First-principles data

r²SCAN predicts that C4 Fe5 Sc2 [Fmmm] has a g(E_F) of 0.69 per eV per atom.
r2SCAN+rVV10 predicts that Pt1 Ta1 Te2 [P21/c] has a g(E_F) of 0.53 per eV per atom.
r²SCAN gives Np2Rh3Pt3 [Pmmm] a g(E_F) of 1.02 per eV per atom.
r2SCAN+rVV10 predicts that As1 Bi2 P1 [R3m] has a g(E_F) of 0.10 per eV per atom.
r²SCAN predicts that BaMgZnSi2 [I-4m2] has a g(E_F) of 0.14 per eV per atom.
r2SCAN+rVV10 gives C8H3ClN3OS4 [Pna21] a g(E_F) of 0.14 per eV per atom.
r²SCAN gives Fe2 Ge1 Pt5 [Pbam] a g(E_F) of 0.57 per eV per atom.
r²SCAN predicts that Bi2 Cd1 Np1 O8 [Cmmm] has a g(E_F) of 0.14 per eV per atom.
r²SCAN predicts that Sc2CuAg [P4/mmm] has a g(E_F) of 0.65 per eV per atom.
r²SCAN gives Au4 Ca1 Ga2 In1 [R-3m] a g(E_F) of 0.36 per eV per atom.
r²SCAN predicts that Al1 Au4 Ca1 Mg2 [R-3m] has a g(E_F) of 0.34 per eV per atom.
r²SCAN predicts that Nb4 Ta3 Ti1 [P4/mmm] has a g(E_F) of 1.47 per eV per atom.
r²SCAN gives Ag2 Ba1 Ca1 [P4/mmm] a g(E_F) of 0.68 per eV per atom.
r²SCAN gives Cu1 Pd2 Pt4 [C2/m] a g(E_F) of 1.26 per eV per atom.
r²SCAN predicts that BaRuIrGe2 [I-4m2] has a g(E_F) of 0.37 per eV per atom.
r²SCAN gives BaCaAu10 [Pmmm] a g(E_F) of 0.34 per eV per atom.